the elementary step Ni(CH2CHCH2)2* → Ni(CH2CHCH2)(CH2CCH2)* + H* on NiSi2(111) (Si termination) with CH3 pre-adsorbed at 5.2 per nm² (lateral cell area: 1.15 nm²) was studied in rev-vdW-DF2 (remark: this method missed its lab check on clean surfaces' barriers; the surface itself rearranges; it binds differently on the clean surface), where its change in apparent activation energy relative to the clean surface, both measured from the gas phase equals 1.47 eV. gaseous AlBrI2 (name: bromodiiodoaluminium) was studied in G0W0@ωB97X-D3(BJ)//ωB97X-D3(BJ) (remark: not checked against measurements), where its ionisation energy of occupied level 2, counted from the highest, degenerate levels grouped equals 10.3 eV, its ionisation energy of occupied level 3, counted from the highest, degenerate levels grouped equals 10.6 eV, its ionisation energy of occupied level 4, counted from the highest, degenerate levels grouped equals 11.0 eV, its ionisation energy of occupied level 5, counted from the highest, degenerate levels grouped equals 11.7 eV, its ionisation energy of occupied level 6, counted from the highest, degenerate levels grouped equals 12.2 eV and its ionisation energy of occupied level 7, counted from the highest, degenerate levels grouped equals 12.4 eV. Se at a substitutional site paired with B at a substitutional site (Se_Si–B_Si) in Si (charge 0, spin 1/2, about Cs symmetry, nucleus: Se with 1 B at 2.38 Å and 3 Si at 2.51 to 2.54 Å, part of the defect, 2.53 Å from the atom with the most spin) was studied in PBEsol on HSE06 geometries (remark: probably depends on the cell's size), where its N↑ − N↓ in the atom's Voronoi cell equals 0.035 electrons. Within rev-vdW-DF2//r²SCAN+rVV10, the etch reaction MgF2(s) + 2 NMe3(g) → MgF2(NMe3)2(g) of MgF2 (bulk) (P42/mnm) (remark: only r2SCAN+rVV10 has a lab check's verdict) is found to have an overall reaction energy per removed atom of 1.53 eV. Within HSE06-D3(BJ), the band of the Si-O stretch of OH bonded to Si (mixed with the motion of the slab's own bonds; the higher in wavenumber of 2 such; one mode per cell) at the reacting site before the step O-HfCl3* + H2O2 → O-HfCl2(OOH)* + HCl (earlier: HfCl4 binds at O-H and loses Cl as HCl) on low-cristobalite SiO2(101) (single-silanol coverage: 4.9 nm⁻²) (A_cell = 1.6 nm²) is found to have an average length of the stretching bonds of 1.610 Å. Within CCSD(T)//PBE0-D3(BJ), the gas-phase reaction PtI3 → PtI2 + I (remark: not checked against measurements; spin-orbit coupling is treated only roughly; a large T1 diagnostic; the program warned about an electronic state) is found to have a ΔH_diss(298 K) of the bond of 131.3 kJ mol⁻¹. Rh on Ga's site in beta-Ga2O3 (C2/m) (charge +2, spin 1, on the Ga site with 6 O at a mean 2.00 Å, about Cs symmetry, nucleus: O with 1 Rh at 1.91 Å and 2 Ga at 1.91 Å, 1.91 Å from the atom with the most spin) was studied in r²SCAN on HSE06 geometries (remark: in a test radical the isotropic part was over 25% off the all-electron value), where its a_iso(¹⁷O) equals -15.9 MHz and its uniaxial hyperfine constant b of the oxygen-17 nucleus (A∥ = a + 2b) equals -13.3 MHz. Within B3LYP-D4/C-PCM, the aqueous GaCl2(H2O)-NHGa(OH)2(H2O) + HF2⁻ reaction (Ga–N cleavage, GaN cluster model) (microsolvated by 3 extra waters, 1 mol/L etchant, metal binds the entering ligand first) (remark: this method missed its lab check; the metal has fewer neighbors than in many solids, so may react far more easily than its film; the metal may hold too few waters; ωB97M-V's barriers on metals are below measured ones; forms with a further bridge, which can be much lower, were left out) is found to have a Gibbs free energy increase at 25 °C between the two points that define the ωB97M-V barrier of 57.8 kJ mol⁻¹. BAs (F-43m) with O on 1.56% of the As sites (5.7×10²⁰ cm⁻³) (periodic array of neutral dopants, at the undoped r2SCAN lattice, site symmetry mm2, no spin-orbit coupling) was studied in TASK on r²SCAN geometries (remark: not checked against measurements; another form is close in energy, and other methods may prefer it), where its theoretical ⟨EIB⟩ − EV of the lowest majority-spin gap impurity band equals 0.18 eV, its theoretical bottom of the lowest majority-spin impurity band in the gap, above the valence band edge equals 0.09 eV, its theoretical top of the lowest majority-spin impurity band in the gap above the valence band edge equals 0.30 eV, its fractional occupation of the lowest-energy majority-spin impurity band in the gap equals 100 %, its O contribution to the lowest impurity band within the band gap, majority-spin channel equals 5 % and its projection onto O's neighbours of the lowest-lying spin-majority in-gap impurity band equals 43 %. A substitutional Sn impurity at the B site (Sn_B) in NbB2 (P6/mmm, No. 191) was studied in optB86b-vdW on r²SCAN geometries (remark: not checked against measurements), where its defect formation energy of dissolved Sn, chemical potentials fixed by bulk Sn and bulk B equals 8.31 eV. the bcc Mo Σ19 (116)[1-10] symmetric tilt grain boundary containing Hf (one solute per 0.61 nm² of boundary area) was studied in r²SCAN (remark: not checked against measurements), where its energy change on moving the solute from a substitutional site in bulk Mo to the free-surface site where cleavage leaves it equals -0.45 eV. the gas-phase oxidative addition of CH4 to the iridium complex Ir(hfac)(CO)2, yielding IrH(hfac)(CH3)(CO)2 (hfac: hexafluoroacetylacetonate) was studied in ωB97X-D3(BJ), where its carbon–hydrogen distance across the broken bond in the product equals 2.55 Å, its Mayer bond order between the formerly bonded C and H atoms in the product equals 0.04, its Ir-C distance in the product (new bond) equals 2.09 Å, its Mayer's bond order for the new iridium-carbon bond in the reaction product equals 0.90, its Ir-H distance in the product (new bond) equals 1.57 Å and its Mayer's bond order for the new iridium-hydrogen bond in the reaction product equals 0.89. V_O near the a-SiO2/1L-MoS2 interface (3.2 Å into the amorphous SiO2 from interface 1, total charge 0, reaction: Si-Si + H2 → Si-H + H-Si) was studied in HISS + transition-state theory with a kT/h prefactor (remark: one path at one site in one model; may include a change elsewhere in the stack; not checked against measurements), where its order of magnitude, log10(k/s⁻¹), of the forward rate with zero-point vibrational energy correction at 125 °C equals -18.7, its order of magnitude, log10(k/s⁻¹), of the forward rate with zero-point vibrational energy correction at 400 °C equals -5.5, its decadic logarithm of the ZPVE-corrected rate constant of the reverse reaction in s⁻¹ at 125 °C equals -27.8 and its decadic logarithm of the ZPVE-corrected rate constant of the reverse reaction in s⁻¹ at 400 °C equals -10.9. Os on Ti's site in rutile TiO2 (P42/mnm) (charge +1, spin 3/2, about D2h symmetry, nucleus: O with 3 Ti at 1.89 to 2.01 Å, 4.61 Å from the atom with the most spin, mean of 4 alike) was studied in r²SCAN on HSE06 geometries, where its N↑ − N↓ in the atom's Voronoi cell equals 0.002 electrons. one Rh interstitial in phosphorus-doped silica glass with one P per eight Si (charge state -1, EF at midgap, averaged over the lowest-energy site of each cell) was studied in r²SCAN (remark: not checked against measurements; the glass is a bond-switching model), where its solution energy with bulk rhodium as the reference state equals 4.12 eV and its insertion energy relative to an isolated Rh atom equals -1.29 eV. one N atom on unsupported monolayer graphene containing a six-atom ring vacancy with substitutional O at its 6 edge sites (at the penetration transition state) was studied in r²SCAN+rVV10 (remark: bonds of the sheet break open; the spin state depends on the k-mesh), where its magnetic moment from the integrated net spin density equals 0.00 Bohr magnetons. A free-standing 1.07 nm thick (100) film of Cu (Fm-3m) (6 atomic layers, with 7.8 N atoms/nm² adsorbed in an ordered layer on the top face, 300 K, current along [001]) was studied in PBEsol on rescaled r²SCAN geometries (remark: not checked against measurements), where its G_ball/W equals 9.00 G₀/nm, its area-normalized ballistic conductance equals 0.652 ×10¹⁵ S/m², its ballistic G/A as a fraction of the bulk value equals 0.583, its (σ/τ)/(σ/τ)_bulk at equal constant τ equals 0.459 and its ballistic conductance normalised by that of the bare film for the same transport direction equals 0.639. BeSe (F-43m, No. 216) (sheared along [11-2] on (111), cell otherwise free to relax) was studied in r²SCAN, where its ΔV/V0 at shear strain γ = 1.4% equals 0.0 %, its ΔV/V0 at shear strain γ = 3.5% equals 0.0 %, its ΔV/V0 at shear strain γ = 7% equals 0.0 %, its ΔV/V0 at shear strain γ = 10.5% equals -0.1 %, its ΔV/V0 at shear strain γ = 14% equals -0.1 % and its ΔV/V0 at shear strain γ = 17.5% equals -0.3 %. Within r²SCAN with semicore states, an O atom (bonded to 2 In and 1 Zn at 1.96 to 2.09 Å) in amorphous 5:1:3 indium-gallium-zinc oxide (sample 6, generated by quenching, no defect introduced) (remark: such values missed their lab check; a learned potential made the glass) is found to have an oxygen-17 quadrupolar coupling C_Q of 4.17 MHz. the (V_O + H) complex near the SiO2/Si0.75Ge0.25(110) interface with Si0.75Ge0.25 coherently strained to Si (0.3 Å from interface 1 on the amorphous SiO2 side) was studied in r²SCAN (remark: one site in one model; not checked against measurements), where its binding energy of H referenced to interstitial H (5.2 Å into the amorphous SiO2), Fermi energy at the VBM of Si0.75Ge0.25, positive = bound equals 0.58 eV, its H binding energy (positive if bound) relative to interstitial H 5.2 Å into amorphous SiO2, Fermi level at mid-gap of Si0.75Ge0.25 equals 0.72 eV and its Eb (>0 bound) vs. interstitial H at 5.2 Å in a-SiO2, EF = E_CBM(Si0.75Ge0.25) equals 1.00 eV. the fluorine–oxygen-vacancy complex in the vicinity of the Si(001)–Si4O5N2 interface (1.5 Å from interface 1 on the amorphous Si4O5N2 side) was studied in HISS (remark: one site in one model; a metastable level in HSE06; the passivant doesn't stay bonded at the defect; its rebonding leaves an atom further out short of a bond; the same calculation in HSE06 missed its lab check), where its (+1/0) charge transition level above the Si VBM equals 1.41 eV and its (0/-1) charge transition level above the Si VBM equals 0.67 eV. the vapor-phase conversion of TiHI3 and AlH3 into TiH2I2 and AlH2I by exchange of ligands was studied in collision-limit rate theory on ωB97M-V//ωB97X-D3(BJ) (remark: not checked against measurements; no saddle was found, and the real rate may be far lower; the pair may be trapped as a complex), where its common logarithm of an upper bound on the second-order rate coefficient in cm³ molecule⁻¹ s⁻¹ at 100 °C in the infinite-pressure limit equals -12.2, its common logarithm of an upper bound on the second-order rate coefficient in cm³ molecule⁻¹ s⁻¹ at 200 °C in the infinite-pressure limit equals -11.2, its common logarithm of an upper bound on the second-order rate coefficient in cm³ molecule⁻¹ s⁻¹ at 300 °C in the infinite-pressure limit equals -10.5 and its common logarithm of an upper bound on the second-order rate coefficient in cm³ molecule⁻¹ s⁻¹ at 400 °C in the infinite-pressure limit equals -10.1. Within RPBE//r²SCAN+rVV10, the ligand transfer F* + AlCl(CH3)2 → Cl* + AlF(CH3)2, which hands Cl to a top Ga atom (originally bonded to 5 F; already with 1 Cl in place of as many F) on GaF3(01-12) at its fivefold site (2.01 nm² cell) (remark: r2SCAN+rVV10 missed its lab check on barriers; a higher saddle may lie on the way; no saddle was found; other bonds change too; the ligand ends on another atom) is found to have a reaction barrier with respect to the path's starting point of 0.60 eV. Within ωB97M-V//ωB97X-D3(BJ), gaseous Ti(OMe)3(OMe2) (name: (dimethyl ether)trimethoxotitanium) (remark: not checked against measurements; the ion is at best metastable) is found to have an adiabatic electron affinity (optimised anion fragmented but still loosely held together) of -0.10 eV.